## P42/nmc HfO₂ with 3.12% of the anion sites occupied by N and 3.12% by F, relaxed lattice, Hf₃₂O₆₀N₂F₂ simulation cell
DFT-PBEsol results
remark: the same calculation in r2SCAN+rVV10 missed its lab check; the tetragonal cell is distorted, and is tetragonal only on average
total energy relative to the ferroelectric orthorhombic phase (Pca21): 59.6 meV per formula unit

## La/P co-substituted HfO₂ (monoclinic, P21/c) with cation fractions of 3.12% and 3.12%, respectively, no applied stress, one SQS realization with cell contents Hf₃₀LaPO₆₄
DFT-r2SCAN results
remark: not checked against measurements
total energy relative to the ferroelectric orthorhombic phase (Pca21): -47.6 meV per formula unit

## P21/c monoclinic phase of ZrO₂ with Tb dopants at 12.5% of cation sites and charge-neutralizing O vacancies at 3.12% of sites, no applied stress, one SQS realization with cell contents Zr₂₈Tb₄O₆₂
HSE06 on r²SCAN+rVV10 geometries results
remark: not checked against measurements; a more distorted form of the stress-free polar phase is lower
total energy relative to the ferroelectric orthorhombic phase (Pca21): -50.2 meV per formula unit

## tetragonal (P42/nmc) HfO₂ co-doped with 3.12 at.% Al and 3.12 at.% V (cation basis), no applied stress, one SQS realization with cell contents Hf₃₀AlVO₆₄
r²SCAN+rVV10 results
remark: this method missed its lab check; the tetragonal cell is distorted, and is tetragonal only on average
total energy relative to the ferroelectric orthorhombic phase (Pca21): 26.8 meV per formula unit

## antipolar o-HfO₂ (Pbca) with 12.5% Eu cation substitution compensated by 3.12% vacancies on the O sublattice, no applied stress, one SQS realization with cell contents Hf₂₈Eu₄O₆₂
DFT (LDA) results
remark: not checked against measurements
total energy relative to the ferroelectric orthorhombic phase (Pca21): -2.2 meV per formula unit

## monoclinic (P21/c) Hf0.5Zr0.5O2 with Si on 6.25% of the cation sites and Ce on 6.25% of the cation sites, stress-free, one quasi-random Hf14Zr14Si2Ce2O64 cell
DFT-PBEsol results
remark: not checked against measurements; the monoclinic phase is strongly distorted
total energy relative to the ferroelectric orthorhombic phase (Pca21): -44.9 meV per formula unit

## P21/c monoclinic phase of Hf₀.₂₅Zr₀.₇₅O₂ with Ca dopants at 6.25% of cation sites and charge-neutralizing O vacancies at 3.12% of sites, no applied stress, one SQS realization with cell contents Zr₂₃Hf₇Ca₂O₆₂
DFT (LDA) results
remark: not checked against measurements
total energy relative to the ferroelectric orthorhombic phase (Pca21): -29.6 meV per formula unit

## non-polar orthorhombic (Pbcn) HfO2 with Sr on 3.12% of the cation sites, compensating vacancies on 1.56% of the O sites and uncompensated vacancies on 3.12% of the O sites, stress-free, one quasi-random Hf31SrO61 cell
DFT-r2SCAN results
remark: not checked against measurements; an electronic state is unsure
total energy relative to the ferroelectric orthorhombic phase (Pca21): 59.2 meV per formula unit

## antipolar orthorhombic (Pbca) Hf0.5Zr0.5O2 with La on 6.25% of the cation sites and P on 6.25% of the cation sites, stress-free, one quasi-random Hf14Zr14La2P2O64 cell
DFT-r2SCAN results
remark: not checked against measurements; the polar phase is strongly distorted; a more distorted form of the stress-free polar phase is lower
total energy relative to the ferroelectric orthorhombic phase (Pca21): -17.8 meV per formula unit

## scandium and hydrogen co-doped monoclinic ZrO₂ (P21/c) with cation-site and anion-site dopant fractions of 3.12% and 1.56% respectively, no applied stress, one SQS realization with cell contents Zr₃₁ScO₆₃H
HSE06 on r²SCAN+rVV10 geometries results
remark: not checked against measurements
total energy relative to the ferroelectric orthorhombic phase (Pca21): -65.2 meV per formula unit

## tetragonal P42/nmc Hf₀.₅Zr₀.₅O₂ co-doped with Sc on 3.12% of cation sites and F on 1.56% of anion sites, no applied stress, one SQS realization with cell contents Zr₁₆Hf₁₅ScO₆₃F
HSE06 on r²SCAN+rVV10 geometries results
remark: the same calculation in r2SCAN+rVV10 missed its lab check
total energy relative to the ferroelectric orthorhombic phase (Pca21): 57.3 meV per formula unit

## tetragonal P42/nmc HfO₂ with K substituting 6.25% of the cation sites and charge-compensating vacancies on 4.69% of the O sites, no applied stress, one SQS realization with cell contents Hf₃₀K₂O₆₁
DFT-r2SCAN results
remark: the same calculation in r2SCAN+rVV10 missed its lab check; the polar phase is strongly distorted; the tetragonal cell is distorted, and is tetragonal only on average
total energy relative to the ferroelectric orthorhombic phase (Pca21): -53.2 meV per formula unit

## aluminum and hydrogen co-doped monoclinic HfO₂ (P21/c) with cation-site and anion-site dopant fractions of 3.12% and 1.56% respectively, no applied stress, one SQS realization with cell contents Hf₃₁AlO₆₃H
DFT-r2SCAN results
remark: not checked against measurements
total energy relative to the ferroelectric orthorhombic phase (Pca21): -56.7 meV per formula unit

## antipolar Pbca phase of HfO₂ with 3.12% cation-site La and 1.56% anion-site H substitution, no applied stress, one SQS realization with cell contents Hf₃₁LaO₆₃H
DFT-r2SCAN results
remark: not checked against measurements
total energy relative to the ferroelectric orthorhombic phase (Pca21): -12.5 meV per formula unit

## tetragonal (P42/nmc) HfO₂ co-doped with 9.38 at.% La and 9.38 at.% V (cation basis), no applied stress, one SQS realization with cell contents Hf₂₆La₃V₃O₆₄
r²SCAN+rVV10 results
remark: this method missed its lab check; the polar phase is strongly distorted; the tetragonal cell is distorted, and is tetragonal only on average
total energy relative to the ferroelectric orthorhombic phase (Pca21): -25.1 meV per formula unit

## tetragonal P42/nmc Hf₀.₅Zr₀.₅O₂ co-doped with Y on 3.12% of cation sites and H on 1.56% of anion sites, no applied stress, one SQS realization with cell contents Zr₁₆Hf₁₅YO₆₃H
HSE06 on r²SCAN+rVV10 geometries results
remark: the same calculation in r2SCAN+rVV10 missed its lab check
total energy relative to the ferroelectric orthorhombic phase (Pca21): 49.8 meV per formula unit

## tetragonal P42/nmc ZrO₂ with Tb substituting 6.25% of the cation sites and charge-compensating vacancies on 1.56% of the O sites, no applied stress, one SQS realization with cell contents Zr₃₀Tb₂O₆₃
DFT (LDA) results
remark: the same calculation in r2SCAN+rVV10 missed its lab check
total energy relative to the ferroelectric orthorhombic phase (Pca21): -23.3 meV per formula unit

## antipolar orthorhombic (Pbca) ZrO2 with Se on 1.56% of the anion sites, stress-free, Zr32O63Se cell
DFT (LDA) results
remark: not checked against measurements
total energy relative to the ferroelectric orthorhombic phase (Pca21): -15.3 meV per formula unit

## non-polar Pbcn phase of HfO₂ with 3.12% of the cations replaced by Ba and 3.12% by W, no applied stress, one SQS realization with cell contents Hf₃₀BaWO₆₄
r²SCAN+rVV10 results
remark: not checked against measurements
total energy relative to the ferroelectric orthorhombic phase (Pca21): 30.4 meV per formula unit

## monoclinic (P21/c) HfO2 with Tm on 12.5% of the cation sites and compensating vacancies on 3.12% of the O sites, stress-free, one quasi-random Hf28Tm4O62 cell
HSE06 on r²SCAN+rVV10 geometries results
remark: not checked against measurements
total energy relative to the ferroelectric orthorhombic phase (Pca21): -45.2 meV per formula unit

## antipolar orthorhombic (Pbca) HfO2 with Y on 12.5% of the cation sites, Ti on 6.25% of the cation sites and compensating vacancies on 3.12% of the O sites, stress-free, one quasi-random Hf26Y4Ti2O62 cell
r²SCAN+rVV10 results
remark: not checked against measurements; the polar phase is strongly distorted
total energy relative to the ferroelectric orthorhombic phase (Pca21): -10.4 meV per formula unit

## tetragonal P42/nmc ZrO₂ co-doped with La on 6.25% of cation sites and H on 3.12% of anion sites, no applied stress, one SQS realization with cell contents Zr₃₀La₂O₆₂H₂
r²SCAN+rVV10 results
remark: this method missed its lab check
total energy relative to the ferroelectric orthorhombic phase (Pca21): 24.3 meV per formula unit

## tetragonal (P42/nmc) HfO2 with C on 1.56% of the anion sites and compensating vacancies on 1.56% of the O sites, stress-free, Hf32CO62 cell
DFT (LDA) results
remark: the same calculation in r2SCAN+rVV10 missed its lab check; the tetragonal cell is distorted, and is tetragonal only on average
total energy relative to the ferroelectric orthorhombic phase (Pca21): 33.3 meV per formula unit

## antipolar o-HfO₂ (Pbca) with 3.12% of cation sites occupied by Y and 3.12% by P, no applied stress, one SQS realization with cell contents Hf₃₀YPO₆₄
r²SCAN+rVV10 results
remark: not checked against measurements
total energy relative to the ferroelectric orthorhombic phase (Pca21): -1.9 meV per formula unit

## Ba/Ta co-substituted HfO₂ (monoclinic, P21/c) with cation fractions of 3.12% and 6.25%, respectively, no applied stress, one SQS realization with cell contents Hf₂₉Ta₂BaO₆₄
r²SCAN+rVV10 results
remark: not checked against measurements
total energy relative to the ferroelectric orthorhombic phase (Pca21): -35.8 meV per formula unit

## tetragonal P42/nmc HfO₂ co-doped with Sc on 6.25% of cation sites and H on 3.12% of anion sites, no applied stress, one SQS realization with cell contents Hf₃₀Sc₂O₆₂H₂
r²SCAN+rVV10 results
remark: this method missed its lab check
total energy relative to the ferroelectric orthorhombic phase (Pca21): 70.0 meV per formula unit

## antipolar o-Hf₀.₅Zr₀.₅O₂ (Pbca) with 6.25% of cation sites occupied by Ga and 6.25% by P, no applied stress, one SQS realization with cell contents Hf₁₄Zr₁₄Ga₂P₂O₆₄
DFT-PBEsol results
remark: not checked against measurements
total energy relative to the ferroelectric orthorhombic phase (Pca21): 28.0 meV per formula unit

## antipolar o-ZrO₂ (Pbca) with 6.25% of cation sites occupied by Y and 6.25% by V, no applied stress, one SQS realization with cell contents Zr₂₈Y₂V₂O₆₄
DFT (LDA) results
remark: not checked against measurements
total energy relative to the ferroelectric orthorhombic phase (Pca21): -3.1 meV per formula unit

## monoclinic (P21/c) ZrO2 with Se on 3.12% of the anion sites, stress-free, Zr32O62Se2 cell
DFT (LDA) results
remark: not checked against measurements
total energy relative to the ferroelectric orthorhombic phase (Pca21): -50.2 meV per formula unit

## vanadium and nitrogen co-doped monoclinic ZrO₂ (P21/c) with cation-site and anion-site dopant fractions of 12.5% and 6.25% respectively, no applied stress, one SQS realization with cell contents Zr₂₈V₄O₆₀N₄
DFT-PBEsol results
remark: not checked against measurements; the polar phase is strongly distorted; a more distorted form of the stress-free polar phase is lower
total energy relative to the ferroelectric orthorhombic phase (Pca21): -37.5 meV per formula unit

## Pbca Hf₀.₅Zr₀.₅O₂ doped with 3.12% Mg on the cation sublattice, with 1.56% charge-compensating plus 1.56% uncompensated vacancies on the O sublattice, no applied stress, one SQS realization with cell contents Zr₁₆Hf₁₅MgO₆₂
DFT-r2SCAN results
remark: not checked against measurements
total energy relative to the ferroelectric orthorhombic phase (Pca21): -8.0 meV per formula unit

## antipolar o-ZrO₂ (Pbca) with 3.12% of cation sites occupied by Zn and 3.12% by Mo, no applied stress, one SQS realization with cell contents Zr₃₀ZnMoO₆₄
DFT-PBEsol results
remark: not checked against measurements
total energy relative to the ferroelectric orthorhombic phase (Pca21): -10.4 meV per formula unit